Computed values

HSE06 hybrid DFT gives a neutral vacancy on the Sr sublattice (V_Sr) in Ba5Sr4 (I4/mmm, #139) (supercell of 27 atoms) a density of states within about 0.4 eV of the Fermi level of 1.258 states/eV per atom. r2SCAN meta-GGA predicts that Ga incorporated on the Zn sublattice (Ga_Zn) in MgS2Zn (Pmc21, #26) (substitution level 1/8) has a net spin moment of the cell of 0.997 μB and a largest spin moment on one atom of 0.299 μB. DFT-LDA gives Pb substituting for In (site 2 of 3) in Pt3In2 (P63/mmc) (1 in 16) a density of states within about 0.4 eV of the Fermi level of 0.235 states/eV per atom. r²SCAN+rVV10 predicts that a neutral native Co interstitial (Co_i) in BrCoTe (C2/m, #12) (36-atom supercell, elemental reference states) (remark: doubtful) has a formation energy of 1.45 eV.